DFT results

gaseous Pt(OAc), name: (acetato)platinum / CCSD(T)//ωB97X-D3(BJ) (remark: not checked against measurements) / vertical ionization energy: 8.45 eV / adiabatic ionization energy: 7.98 eV / vertical electron affinity: 1.60 eV / adiabatic electron affinity (the anion is rearranged): 2.28 eV / anion vertical detachment energy (the anion is rearranged): 2.90 eV
gaseous Ga(O2CH), name: (formato)gallium / r²SCAN-D4//ωB97X-D3(BJ) (remark: not checked against measurements) / vertical ionization energy: 9.36 eV / adiabatic ionization energy: 9.17 eV / adiabatic electron affinity (the anion is rearranged): 0.24 eV / anion vertical detachment energy (the anion is rearranged): 0.83 eV
gaseous GeH2(OMe), name: dihydrido(methoxo)germanium / r²SCAN-D4//ωB97X-D3(BJ) (remark: not checked against measurements) / vertical ionization energy: 8.30 eV / adiabatic ionization energy: 7.39 eV / vertical electron affinity: 0.94 eV / adiabatic electron affinity: 1.75 eV / anion vertical detachment energy: 2.46 eV
gaseous WCp(CO)(NO), name: carbonyl(cyclopentadienyl)(nitrosyl)tungsten / r²SCAN-D4//ωB97X-D3(BJ) (remark: not checked against measurements; the double hybrid and the other functionals disagree; a ground state's spin is unsure) / vertical ionization energy: 7.18 eV / adiabatic ionization energy: 7.10 eV
gaseous TiPhCl3, name: trichloro(phenyl)titanium / ωB97M-V//ωB97X-D3(BJ) (remark: not checked against measurements) / vertical ionization energy: 9.49 eV / adiabatic ionization energy: 9.12 eV / vertical electron affinity: 2.14 eV / adiabatic electron affinity: 2.66 eV / anion vertical detachment energy: 3.04 eV
gaseous ScCl2(SMe), name: dichloro(methanethiolato)scandium / B2GP-PLYP-D3(BJ)//ωB97X-D3(BJ) (remark: not checked against measurements) / vertical ionization energy: 9.50 eV / adiabatic ionization energy: 8.91 eV / vertical electron affinity: 1.25 eV / adiabatic electron affinity: 1.49 eV / anion vertical detachment energy: 1.73 eV
gaseous SiH2MeCl, name: chloro(methyl)silane / r²SCAN-D4//ωB97X-D3(BJ) (remark: not checked against measurements) / vertical ionization energy: 10.75 eV / adiabatic ionization energy: 10.23 eV
gaseous NbF4(NCO), name: tetrafluoro(isocyanato)niobium / ωB97M-V//ωB97X-D3(BJ) (remark: not checked against measurements) / vertical ionization energy: 12.26 eV / adiabatic ionization energy: 10.73 eV / vertical electron affinity: 1.67 eV / adiabatic electron affinity: 2.45 eV / anion vertical detachment energy: 3.12 eV
gaseous SnCl3(SMe), name: trichloro(methanethiolato)tin / r²SCAN-D4//ωB97X-D3(BJ) (remark: not checked against measurements) / vertical ionization energy: 9.65 eV / adiabatic ionization energy: 9.20 eV / vertical electron affinity: 0.97 eV / adiabatic electron affinity: 2.25 eV / anion vertical detachment energy: 3.36 eV
gaseous CH3Br, name: bromomethane / ωB97M-V//ωB97X-D3(BJ) / vertical ionization energy: 10.39 eV / adiabatic ionization energy: 10.29 eV
gaseous Ni(C2H4), name: (ethylene)nickel / r²SCAN-D4//ωB97X-D3(BJ) (remark: not checked against measurements) / vertical ionization energy: 7.04 eV / adiabatic ionization energy: 7.04 eV / vertical electron affinity: 0.39 eV
gaseous Ga(CH2SiMe3)Cl2, name: dichloro(trimethylsilylmethyl)gallium / ωB97M-V//ωB97X-D3(BJ) / vertical ionization energy: 10.18 eV
gaseous RuH2F, name: fluorodihydridoruthenium / PBE0-D3(BJ)//ωB97X-D3(BJ) (remark: not checked against measurements; a species has a lower, rearranged form) / vertical ionization energy: 9.28 eV / adiabatic ionization energy (the cation is rearranged): 8.28 eV / vertical electron affinity: 1.22 eV / adiabatic electron affinity: 2.01 eV
gaseous AsH2(SH), name: (sulfanyl)arsine / r²SCAN-D4//ωB97X-D3(BJ) (remark: not checked against measurements) / vertical ionization energy: 9.57 eV / adiabatic ionization energy: 8.99 eV / adiabatic electron affinity: 0.46 eV / anion vertical detachment energy: 1.49 eV
gaseous AlCl(OH2), name: aquachloroaluminium / r²SCAN-D4//ωB97X-D3(BJ) (remark: not checked against measurements) / vertical ionization energy: 8.11 eV / adiabatic ionization energy: 7.30 eV / adiabatic electron affinity (the anion is in loosely held pieces): 0.41 eV / anion vertical detachment energy (the anion is in loosely held pieces): 0.87 eV
gaseous InF3(py), name: trifluoro(pyridine)indium / PBE0-D3(BJ)//ωB97X-D3(BJ) (remark: not checked against measurements) / vertical ionization energy: 10.93 eV / adiabatic ionization energy (the cation is in loosely held pieces): 10.23 eV / vertical electron affinity: 0.82 eV / adiabatic electron affinity: 1.37 eV / anion vertical detachment energy: 1.76 eV
gaseous RhF(NH2), name: amidofluororhodium / B2GP-PLYP-D3(BJ)//ωB97X-D3(BJ) (remark: not checked against measurements; a ground state's spin is unsure) / vertical ionization energy: 9.42 eV / vertical electron affinity: 1.98 eV / adiabatic electron affinity: 2.10 eV
gaseous hfac, name: the neutral radical of the hexafluoroacetylacetonato ligand / PBE0-D3(BJ)//ωB97X-D3(BJ) (remark: not checked against measurements) / vertical ionization energy: 10.88 eV / vertical electron affinity: 3.68 eV / anion vertical detachment energy: 4.31 eV
gaseous CoMe(CO)4, name: tetracarbonyl(methyl)cobalt / r²SCAN-D4//ωB97X-D3(BJ) (remark: not checked against measurements; the double hybrid and the other functionals disagree) / vertical ionization energy: 8.73 eV / adiabatic ionization energy: 8.17 eV / adiabatic electron affinity (the anion is rearranged): 1.40 eV
gaseous AlH(SH), name: hydrido(sulfanyl)aluminium / B2GP-PLYP-D3(BJ)//ωB97X-D3(BJ) (remark: not checked against measurements) / vertical ionization energy: 7.93 eV / adiabatic ionization energy: 7.10 eV / vertical electron affinity: 1.01 eV / adiabatic electron affinity: 1.42 eV / anion vertical detachment energy: 1.74 eV
gaseous iPr, name: isopropyl radical / PBE0-D3(BJ)//ωB97X-D3(BJ) (remark: not checked against measurements) / vertical ionization energy: 7.73 eV
gaseous GeH2(NMe3), name: dihydrido(trimethylamine)germanium / B2GP-PLYP-D3(BJ)//ωB97X-D3(BJ) (remark: not checked against measurements) / vertical ionization energy: 7.50 eV / adiabatic ionization energy: 6.85 eV / adiabatic electron affinity (the anion is in loosely held pieces): -0.06 eV / anion vertical detachment energy (the anion is in loosely held pieces): 1.19 eV
gaseous TaEtCl2, name: dichloro(ethyl)tantalum / r²SCAN-D4//ωB97X-D3(BJ) (remark: not checked against measurements; a ground state's spin is unsure) / vertical ionization energy: 7.27 eV / adiabatic ionization energy (the cation is rearranged): 6.54 eV / vertical electron affinity: 0.86 eV / adiabatic electron affinity: 0.97 eV / anion vertical detachment energy: 1.14 eV
gaseous CoCp(CO)2, name: dicarbonyl(cyclopentadienyl)cobalt / B2GP-PLYP-D3(BJ)//ωB97X-D3(BJ) (remark: the double hybrid and the other functionals disagree; an electronic state is unsure) / vertical ionization energy: 8.43 eV